ReIn [P6/mmm] by r²SCAN -> lowest q = 0 optical phonon frequency ν_opt (minus sign if imaginary) 48.66 cm⁻¹
PdGa [Pnma] by HSE06 -> lowest q = 0 optical phonon frequency ν_opt (minus sign if imaginary) 60.39 cm⁻¹